Simulation summary

Compound	Space group	Case	Functional	Electronic DOS in a window of about ±0.2 eV centered on the Fermi energy [states/eV per atom]
SnGe3C2	P3m1	(11-20) surface, 5.4 Å film	HSE06 hybrid DFT	0.234
Sc6Rh5Ge	Immm, No. 71	(001) facet, thickness t = 13.7 Å	HSE06 hybrid DFT	0.409